DFT results

At the r2SCAN+rVV10 level, Ba2SnCl6 (P-62m) shows a cell volume per atom of 26.9 Å3/atom.